Simulation summary

Formula; Space group; Case; Theory; Result
YZrPtPd; F-43m; -; r²SCAN; "crystallographic density Dx 10.08 g cm⁻³; mean nearest-neighbor separation 2.954 angstrom; lattice parameter a 6.822 angstrom; mean distance between the zirconium site and the 8 closest atoms 2.954 angstrom"
MgZnTe2; P-4m2; -; r²SCAN; E_f -0.80 eV per atom
Ta3V3N4; P4mm; -; GGA-PBEsol; bulk elastic modulus 311 GPa
CdIr2Sn2; P-3m1; +3% (0001) biaxial strain; CHGNet 0.3.0 (machine-learned potential); cell volume per atom 20.5 Å3/atom